{"formula": "MoxW1−xS2 (x = 0.5)/HfS2 bilayer", "xc": "HSE06 with r2SCAN's spin-orbit shift", "calculated band gap of the bottom layer [eV]": 2.007, "calculated band gap of the top layer [eV]": 2.051}